First-principles data

3-atom Fe cluster on TiN(111) capped by 1 ML NH occupying the N sites of the following layer, energetically preferred 3D or upright adsorption geometry
functional: r2SCAN+rVV10
remark: its magnetic state differs between methods; an idealized termination
minimum Fe-Fe interatomic distance in the cluster: 2.37 Å
nearest-neighbour distance to surface N: 1.96 Å
net atomic charge summed over the cluster, Bader method: 1.33 e
net spin magnetisation of the cluster by Hirshfeld partitioning: 9.6 Bohr magnetons
adhesion energy of the cluster to the support, without cluster relaxation energy (positive = attractive): 4.30 eV

6-atom iron nucleus on the clean RuAl(110) surface, energetically preferred flat adsorption geometry
functional: PBEsol
remark: its magnetic state differs between methods
minimum Fe-Fe interatomic distance in the cluster: 2.29 Å
nearest-neighbour distance to surface Ru: 2.32 Å
net atomic charge summed over the cluster, Bader method: -0.13 e
net spin magnetisation of the cluster by Hirshfeld partitioning: 11.1 Bohr magnetons
adhesion energy of the cluster to the support, without cluster relaxation energy (positive = attractive): 16.52 eV

Fe_3 on OH-covered monoclinic HfO2(-111) (terminal OH: 2.3 nm⁻², bridging OH: 2.3 nm⁻²), energetically preferred flat adsorption geometry
functional: r2SCAN+rVV10
minimum Fe-Fe interatomic distance in the cluster: 2.24 Å
nearest-neighbour distance to surface O: 1.96 Å
net atomic charge summed over the cluster, Bader method: 0.54 e
net spin magnetisation of the cluster by Hirshfeld partitioning: 8.5 Bohr magnetons
adhesion energy of the cluster to the support, without cluster relaxation energy (positive = attractive): 3.94 eV